Compound  Space group  Theory  Result
orthorhombic La3Mg7In4  Immm  DFT (r2SCAN)  mass per unit volume 4.67 g cm⁻³; formation energy with respect to competing phases 35 meV per atom; cohesive energy 2.76 eV per atom; total density of states (TDOS) at EF 0.42 per eV per atom
Ba3Bi2O8  R-3m  DFT (r2SCAN)  mass per unit volume 6.59 g cm⁻³; formation energy with respect to competing phases 99 meV per atom; cohesive energy 4.49 eV per atom
trigonal Fe3Co4Ge2  P-3m1  DFT (r2SCAN)  mass per unit volume 8.72 g cm⁻³; formation energy with respect to competing phases 33 meV per atom; cohesive energy 4.68 eV per atom; total density of states (TDOS) at EF 0.53 per eV per atom
trigonal CoAs2O6  P-31m  r²SCAN+U  mass per unit volume 5.66 g cm⁻³; formation energy with respect to competing phases -58 meV per atom